When Sn$_4$Ir$_2$La$_3$ (C2/m) is calculated with DFT (r2SCAN), the d$_{NN}$(Ir–Sn) is 2.66 angstrom, the d$_{NN}$(La–Ir) is 3.12 angstrom and the d$_{NN}$(La–Sn) is 3.29 angstrom.
When Cs4ErY3Se8 (R-3m) is calculated with r2SCAN+rVV10, the d$_{NN}$(Er–Se) is 2.86 angstrom, the d$_{NN}$(Y–Se) is 2.88 angstrom and the d$_{NN}$(Cs–Se) is 3.55 angstrom.
We ran r2SCAN+U on PuCm$_6$O$_{12}$ (R$\bar{3}$) and found that its d$_{NN}$(Pu–O) is 2.16 angstrom and its nearest-neighbour distance d(Cm–O) is 2.28 angstrom.
When CoBiAgF$_6$ (P$\bar{3}$1c) is calculated with r2SCAN+U, the d$_{NN}$(Co–F) is 2.05 angstrom, the d$_{NN}$(Bi–F) is 2.28 angstrom and the d$_{NN}$(Ag–F) is 2.46 angstrom.
When Co$_2$Mn (Cmcm) is calculated with DFT (r2SCAN), the distance between nearest cobalt atoms is 2.38 angstrom and the d$_{NN}$(Mn–Co) is 2.47 angstrom.
When LaPdAl (P-62m) is calculated with DFT (r2SCAN), the d$_{NN}$(Pd–Al) is 2.69 angstrom and the d$_{NN}$(La–Pd) is 3.06 angstrom.
We ran DFT (r2SCAN) on SrMg4Cu2 (P42/mnm) and found that its d$_{NN}$(Mg–Cu) is 2.75 angstrom and its d$_{NN}$(Sr–Cu) is 3.31 angstrom.
We ran DFT (r2SCAN) on Y8Si3SeS4 (R-3m) and found that its d$_{NN}$(Y–S) is 2.82 angstrom, its d$_{NN}$(Y–Si) is 2.82 angstrom and its d$_{NN}$(Y–Se) is 2.89 angstrom.